First-principles data

- Si(100)-(2×1) with the dangling bond of each dimer atom saturated by H, band of the rock of CH3 bonded to Si (mixed with the antisymmetric Si-C stretch of CH3 bonded to Si; the 3rd highest in wavenumber of 3 such; 2 modes per cell) at the reacting site after the step Si-H* + SiMe3Cl → Si-SiMe3* + HCl, lateral cell size 1.2 nm²: rev-vdW-DF2 (remark: not checked against measurements; the product may have lower forms) IIR per cell (E ⊥ surface) 0.1 km/mol
- gaseous MoO(OMe), name: methoxooxomolybdenum: binary-encounter-Bethe (BEB) theory on G0W0 levels//ωB97X-D3(BJ) (remark: not checked against measurements) electron-impact total ionization cross section (TICS) at 8 eV 0.00934 Å², electron-impact total ionization cross section (TICS) at 10 eV 0.343 Å², electron-impact total ionization cross section (TICS) at 12 eV 0.888 Å², electron-impact total ionization cross section (TICS) at 15 eV 2.28 Å², electron-impact total ionization cross section (TICS) at 20 eV 4.75 Å², electron-impact total ionization cross section (TICS) at 30 eV 8.13 Å²
- ordered Hf0.5Zr0.5O2 in Pc, #7, tungsten-aluminum pair (W_{Hf}–Al_{Zr}), alloy with ordered site occupancies, energetically preferred defect structure taken separately for each charge: DFT-HSE06 (remark: not checked against measurements) hydrostatic strain-induced shift in formation energy for charge state q = +1 at ΔV/V = -1.5%, with EF at the valence band maximum -163 meV, formation enthalpy change of the defect in charge state +1 with -2% equibiaxial strain in the (001) plane, Fermi energy at the valence-band edge -354 meV, formation energy change ΔE_form at the VBM for defect charge +1 (uniaxial stress ∥ [100], -1% strain) 40 meV, formation energy change ΔE_form at the VBM for defect charge +1 (uniaxial stress ∥ [100], +1% strain) -71 meV
- adsorbed Zn monomer at a type-B step (triangular microfacet) on Ag(111): DFT-PBEsol (remark: the same calculation in r2SCAN+rVV10 missed its lab check on metal adatoms) E_ads at the step foot (vs. free atom, negative = bound) -1.687 eV
- tellurantimony (Sb2Te3), nickel interstitial defect, using elemental reference phases for the atomic chemical potentials: DFT-HSE06 (remark: an unsure finite-size correction; a lower state may be missing; a hybrid suits this metal reservoir poorly; not checked against measurements) formation energy (EF = Eg/2) 0.44 eV, lowest-formation-energy charge state at midgap 1 e, formation energy in the +1 charge state with the Fermi level at the valence band maximum 0.21 eV, formation energy in the 0 charge state with the Fermi level at the valence band maximum 0.59 eV
- hexagonal Ti2AlC in P63/mmc, #194, interstitial cadmium (Cd_{i}) diffusion: PBEsol on r2SCAN geometries (remark: not checked against measurements) migration energy in the (001) plane 0.15 eV, solution energy at the highest saddle point, relative to bulk Cd 1.67 eV
- tetragonal Nb4N3 in I4/mmm, #139, substitutional tin impurity at the nitrogen site, most stable of the symmetry-inequivalent sites: RPBE on r2SCAN geometries (remark: not checked against measurements) solution energy of Sn relative to bulk Sn and N2 8.99 eV
- oxygen vacancy with incorporated fluorine near the interface between amorphous Al2O3 and the amorphous SiO2 beneath it, a-SiO2 side of interface 1, d = 0.5 Å: DFT-HSE06 (remark: one site in one model; includes a wider rearrangement of the stack; not checked against measurements) F binding energy at fixed charge state q = +1 (free-atom reference, positive = bound) 7.21 eV, E_bind of F (isolated-atom reference, positive = stable against loss of the atom), EF at mid-gap of amorphous Al2O3 5.94 eV, energy gain on capture of a free F atom (positive if bound), Fermi level at the a-Al2O3 conduction band minimum 5.64 eV
- H at an interstitial site in amorphous Ga-Sn-Zn oxide (Ga:Sn:Zn = 1:2:4 at. ratio), site-averaged, EF at the CBM, relative to ½H2: DFT-HSE06 (remark: a learned potential made the glass; not checked against measurements) ΔEf (charge +1) -0.78 eV, ΔEf (charge -1) -0.04 eV, ΔEf for q = -1, considering only hydridic H for q = -1 1.01 eV
- bare (100)-oriented germanium surface with asymmetric dimers in a primitive (2×2) pattern, C atom (bonded to H and 2 C, and to Ge of the surface; one of 2 alike) of intact adsorbed Ru(EtCp)2, adsorbed at a surface density of 0.78 × 10¹⁴ per cm²: PBEsol ΔSCF on r2SCAN+rVV10 geometries (remark: its lab check passed, but had no case like this; partly dissociated, with a bond stretched by over 18%) C 1s binding energy (referenced to the vacuum level of the adsorbate-free surface, calibrated to one measured line) 289.15 eV
- elementary step MoCl4* → MoCl3* + Cl* on CH3-covered Mo(321) with 7.2 preadsorbed CH3 per nm², simulation cell of 1.11 nm² in the surface plane: r2SCAN+rVV10//rev-vdW-DF2 (remark: the same calculation in rev-vdW-DF2 missed its lab check on clean surfaces' barriers; the saddle has no imaginary mode on a rigid slab; the layer rearranges into a higher form than its reference, and a lower one may exist; the search may have missed a lower arrangement of the layer) apparent activation barrier, referenced to the gas-phase reactant -2.75 eV, ΔETS relative to the clean surface (gas-phase reference for both) 3.41 eV
- the aqueous cleavage of the Si-C bond of SiF3-CH2CH2SiH3 (a cluster model of SiC or SiCO) by F⁻, 3 further explicit waters, etchant at 1 mol/L, associative path: PBE0-D3(BJ)/SMD//B3LYP-D4 (remark: this method missed its lab check) G(reactant complex) − G(separated reactants) at 25 °C 31.0 kJ mol⁻¹, Gibbs energy of the first transition state relative to the separated reactants (Si-F forms and Si-O forms, 25 °C) 98.9 kJ/mol, Gibbs free energy of the intermediate (adduct) relative to the separated reactants at 25 °C 30.3 kJ mol⁻¹, relative free energy of TS2 at 25 °C (Si-C cleavage and H transfer, separated reactants taken as zero) 123.0 kJ mol⁻¹, free energy of the product complex with respect to the isolated reactants at 25 °C -96.5 kJ mol⁻¹
- rutile TiO2 in P42/mnm, Al on Ti's site next to interstitial H, charge -1, spin 1/2, about C1 symmetry, nucleus: H with 1 O at 0.98 Å, part of the defect, 5.56 Å from the atom with the most spin: DD-PBE0 on HSE06 geometries isotropic ¹H HFCC a_iso 0.00 MHz, axial component b of the ¹H hyperfine tensor (with A∥ = a + 2b) 0.35 MHz, integrated spin magnetization in the atom's Voronoi volume 0.000 electrons
- bare β-Ga2O3 (010) surface, Zn atom (in C2H5Zn; bonded to C, and to 2 O and Ga of the surface) of reacted ZnEt2 (split into C2H5Zn (on Ga and O) and C2H5 (on Ga)), adsorbed at a surface density of 0.73 × 10¹⁴ per cm²: HSE06 ΔSCF on r2SCAN+rVV10 geometries (remark: its lab check passed, but had no case like this; the surface is metastable, as it has a lower form; its calibration, in a metal, may not carry over; other products may be lower) Zn 2p3/2 binding energy (referenced to the vacuum level of the adsorbate-free surface, calibrated to one measured line) 1028.72 eV
- monoclinic InGaZnO4 in P2/m, #10, fluorine-fluorine pair (F_{i}–F_{i}), ordered cations, spin moment of 0 μB in the 0 charge state and 1 μB in the -1 charge state, with the 0 state in a metastable geometry: DFT-HSE06 (remark: a lower electronic state was found; it has rearranged away from the named sites; one charge is never the lowest (negative U); one vibration describes it poorly; from an extrapolated curve; such values missed their lab check) HR factor, q = -1, starting at the q = 0 geometry 120
- the reaction CH3OH* → CH3O* + H* on Ru(0001) precovered with 2.0 CH2CHCHCH2 per nm², 1.02 nm² cell: optB88-vdW//rev-vdW-DF2 (remark: the same calculation in rev-vdW-DF2 missed its lab check on clean surfaces' barriers; it binds differently on the clean surface) ΔETS relative to the clean surface (gas-phase reference for both) -0.04 eV